Calculated properties

RbTi<sub>2</sub>Cl<sub>7</sub> [P2<sub>1</sub>/m] by r2SCAN+U+rVV10 → largest sphere-integrated spin magnetic moment 0.78 μB, stabilization energy of the best altermagnetic state over the best competing magnetic state -7.6 meV per magnetic atom
CrCl<sub>2</sub> [Pnnm] by r2SCAN+U → largest sphere-integrated spin magnetic moment 3.44 μB, stabilization energy of the best altermagnetic state over the best competing magnetic state -8.6 meV per magnetic atom; vs lab value: ordered moment = 3.86 μB (distorted rutile, for Cr)
V14WCr [Cmmm] by DFT (r2SCAN) → largest sphere-integrated spin magnetic moment 1.03 μB
Na2Mn(SO4)2·2H2O [P21/c] by r2SCAN+U → largest sphere-integrated spin magnetic moment 4.27 μB, stabilization energy of the best altermagnetic state over the best competing magnetic state -1.8 meV per magnetic atom
CrFe<sub>2</sub>Pt<sub>9</sub> [P4/mmm] by DFT (r2SCAN) → largest sphere-integrated spin magnetic moment 3.58 μB
Sc<sub>4</sub>HfGa<sub>5</sub> [P4/mmm] by DFT (r2SCAN) → largest sphere-integrated spin magnetic moment 0.29 μB
LaFeCuSi2 [I-4m2] by DFT (r2SCAN) → largest sphere-integrated spin magnetic moment 2.45 μB
K<sub>3</sub>NaNp<sub>2</sub>Se<sub>6</sub> [C2/m] by r2SCAN+rVV10 → largest sphere-integrated spin magnetic moment 3.05 μB
Sc<sub>3</sub>Se [Pnma] by DFT (r2SCAN) → largest sphere-integrated spin magnetic moment 0.24 μB, average spin splitting within 1 eV below the valence band maximum 0.030 eV, mean spin splitting ⟨ΔE<sub>s</sub>⟩ of the empty bands (lowest 1 eV) 0.031 eV, maximum current spin polarization 16 %, stabilization energy of the best altermagnetic state over the best competing magnetic state 12 meV per magnetic atom
Y<sub>2</sub>BiFeO<sub>7</sub> [Imma] by r2SCAN+U → largest sphere-integrated spin magnetic moment 3.99 μB, average spin splitting within 1 eV below the valence band maximum 0.043 eV, mean spin splitting ⟨ΔE<sub>s</sub>⟩ of the empty bands (lowest 1 eV) 0.081 eV, stabilization energy of the best altermagnetic state over the best competing magnetic state 5.4 meV per magnetic atom
Li<sub>2</sub>VO<sub>2</sub>F [C2/m] by r2SCAN+U → largest sphere-integrated spin magnetic moment 1.47 μB
NbVMn [Imma] by DFT (r2SCAN) → largest sphere-integrated spin magnetic moment 2.16 μB, stabilization energy of the best altermagnetic state over the best competing magnetic state -156 meV per magnetic atom
Na2CaPuSe4 [P2/m] by r2SCAN+rVV10 → largest sphere-integrated spin magnetic moment 4.21 μB
TlCoVCl<sub>6</sub> [C2] by r2SCAN+U+rVV10 → largest sphere-integrated spin magnetic moment 2.66 μB
MnRh2Ir [P4/mmm] by DFT (r2SCAN) → largest sphere-integrated spin magnetic moment 3.60 μB
Rb2MnS2 [Ibam] by r2SCAN+rVV10 → largest sphere-integrated spin magnetic moment 4.07 μB